Computed values

SevenNet-0 (machine-learned potential) predicts that an alpha-UO$_{3}$(10$\bar{1}$0) slab (space group P$\bar{3}$m1, trigonal) (slab thickness = 13.0 Å) has a surface energy of 0.39 J m⁻².

r2SCAN-L gives neutral $\mathrm{V_{Rh}}$ in TiRhAs (space group P31m, trigonal) (supercell size: 27 atoms) an electronic DOS in a window of about ±0.4 eV centered on the Fermi energy of 0.780 states/eV per atom.

SevenNet-l3i5 (machine-learned potential) predicts that a Ca$_{2}$Au$_{6}$Sb(10$\bar{1}$0) slab (space group P$\bar{3}$m1, trigonal) (slab thickness = 5.5 Å) has a surface energy of 0.60 J m⁻².

HSE predicts that a Nb$_{3}$Si$_{2}$(100) slab (space group P4/mbm, tetragonal) (slab thickness = 16.8 Å) (remark: doubtful: it includes the strain energy of another functional's geometry) has a surface energy of 2.70 J m⁻².

r²SCAN gives a SrMgAu(001) slab (space group Pnma, orthorhombic) (slab thickness = 4.5 Å) a mean nearest-neighbour distance of 2.832 Å, a slab thickness between the outermost nuclei of 3.195 Å and a minimum interatomic distance of 2.695 Å.

HSE gives Ir3CuZn4 (space group I4/mmm) an electronic DOS in a window of about ±0.4 eV centered on the Fermi energy of 0.275 states/eV per atom.

vdW-DF2 predicts that neutral $\mathrm{V_{N}}$ (site 6 of 8) in In$_{6}$GaAlN$_{8}$ (space group Pm, monoclinic) (supercell size: 32 atoms) (remark: doubtful) has a total spin magnetic moment of the cell of 0.135 μB and a maximum atom-resolved spin moment of 0.009 μB.

BLYP predicts that a PdAg(11$\bar{2}$0) slab (space group P$\bar{6}$m2, hexagonal) (slab thickness = 7.0 Å) has an E$_{vac}$ − E$_{F}$ of 4.21 eV.

GGA-PBEsol predicts that an Ir$_{2}$RhCo$_{3}$(11$\bar{2}$0) slab (space group P3m1, trigonal) (slab thickness = 7.9 Å) has a total magnetic moment per atom of 0.88 μB/atom.

r2SCAN+D3(BJ) predicts that Ba$_{4}$H$_{4}$Se$_{4}$I$_{3}$Br (space group Cm, monoclinic) (remark: doubtful: it includes the strain energy of another functional's geometry) has a mixing enthalpy with respect to P63mc BaHSeI and P63mc BaHSeBr of 4.138 meV/atom.

r²SCAN gives Pd5AuAl6 (space group P2/m) an average volume per atom of 14.5 Å3/atom.

r2SCAN+D4 gives $\mathrm{Ga_{In}}$ (site 1 of 2) in BaIn$_{2}$O$_{4}$ (space group P2$_{1}$/m, monoclinic) (site fraction 1/8) a substitution energy E$_{sub}$ of -0.04 eV.